Simulation summary

Q: What does r2SCAN give for the Ag/Ir interface?
A: The interfacial energy is 1.067 J m-2 and the interfacial work of separation is 2.364 J m-2.

Task: estimate the HSE06 result for Si₃Ge(112) (P4̄m2) [diamond structure (110)] covered by Ge(110) (Fd3̄m) (remark: not checked against measurements).
Answer: VBM of Ge relative to Si₃Ge 0.57 eV and CBM of Ge relative to Si₃Ge 0.44 eV

Q: What does r2SCAN give for IrW on amorphous ZrO2 (remark: a learned potential made the glass; this method failed a lab check: effective work function on HfO₂)?
A: The EWF is 4.335 eV.

Q: What does r2SCAN with HSE06's opening give for the amorphous SiO₂/largely crystalline HfO₂ stack with an Pb–Th oxide layer, 75% Pb and 25% Th (remark: a learned potential made the glass)?
A: The computed slab energy gap (Ec − Ev) is 4.058 eV.

Task: estimate the r2SCAN+rVV10 result for Sr₂Sn(001) (Pnma) on top of AgAlS₂(110) (I4̄2d).
Answer: separation work 1.11 J m-2, d_min (film–substrate) 2.72 Å and interface dipole Δ -1.64 eV

Q: What does HSE06 + SOC give for the junction between In₀.₆₂₅Al₀.₃₇₅As₀.₅₆₂₅Sb₀.₄₃₇₅ and Ga₀.₉₃₇₅Al₀.₀₆₂₅Sb, (001) orientation, at the in-plane lattice constant of InAs₀.₆₈₇₅Sb₀.₃₁₂₅?
A: The CBM of Ga0.9375Al0.0625Sb relative to In0.625Al0.375As0.5625Sb0.4375 is 0.180 eV, the VBM of In0.625Al0.375As0.5625Sb0.4375 relative to Ga0.9375Al0.0625Sb is -0.404 eV, the computed band gap Eg of In₀.₆₂₅Al₀.₃₇₅As₀.₅₆₂₅Sb₀.₄₃₇₅ is 0.621 eV and the computed band gap Eg of Ga0.9375Al0.0625Sb is 0.397 eV.

Task: estimate the r2SCAN+rVV10 with HSE06 band edges result for F-43m AlSb(100) on I-42d CdSnAs2(100), fit 3 (remark: not checked against measurements).
Answer: VBM of AlSb relative to CdSnAs₂ 0.07 eV and CBM of AlSb relative to CdSnAs₂ 1.44 eV

Task: estimate the r2SCAN+rVV10 result for Ba₃As₂O₈(0001) (R3̄m) on top of ScAlN₂(100) (Pmc2₁) [wurtzite (11-20)].
Answer: separation work 0.75 J m-2, d_min (film–substrate) 2.26 Å and interface dipole Δ -2.16 eV

Task: estimate the r2SCAN+rVV10 with HSE06 band edges result for a film of TiN(100) (Fm3̄m) on CrN(100) (Fm3̄m) (remark: this method failed a lab check: a barrier's change between two metals on one substrate).
Answer: n-type Schottky barrier 0.17 eV and p-type Schottky barrier 1.45 eV

Task: estimate the r2SCAN+rVV10 with HSE06 band edges result for NaScO₂(101̄4) (R3̄m) covered by InAs(110) (F4̄3m).
Answer: VBM of InAs relative to NaScO₂ 2.04 eV and CBM of InAs relative to NaScO₂ -3.45 eV

Q: What does r2SCAN with HSE06 band edges give for crystalline Nb3MoN4 on amorphous HfO2 with 2 O/nm² between them (remark: a learned potential made the glass; doubtful)?
A: The p-type Schottky barrier is 3.609 eV.

Task: estimate the r2SCAN result for TiCu2Al on InP(110).
Answer: interfacial energy 0.75 J m-2

Task: estimate the r2SCAN result for the TiB₂/AlAs(001) metal-semiconductor junction.
Answer: interfacial energy 2.40 J m-2

Q: What does HSE06 + SOC give for the junction between In0.9375Al0.0625As0.875P0.125 and InP0.25As0.75, (001) orientation, at the in-plane lattice constant of InP0.25As0.75?
A: The CBM of InP0.25As0.75 relative to In0.9375Al0.0625As0.875P0.125 is -0.031 eV, the VBM of In0.9375Al0.0625As0.875P0.125 relative to InP0.25As0.75 is 0.021 eV, the computed band gap Eg of In₀.₉₃₇₅Al₀.₀₆₂₅As₀.₈₇₅P₀.₁₂₅ is 0.554 eV and the computed band gap Eg of InP0.25As0.75 is 0.544 eV.

Task: estimate the HSE06 + SOC result for AlSb/MgS0.4375Te0.5625 on Al0.875Ga0.125Sb(110).
Answer: VBM of AlSb relative to MgS₀.₄₃₇₅Te₀.₅₆₂₅ 1.447 eV, computed band gap Eg of AlSb 1.534 eV and computed band gap Eg of MgS₀.₄₃₇₅Te₀.₅₆₂₅ 2.730 eV

Q: What does r2SCAN+rVV10 give for RuB₂(001) (Pmmn) on top of PdSe₂(001) (Pbca) (remark: this method failed a lab check: work of separation)?
A: The separation work is 1.71 J m-2.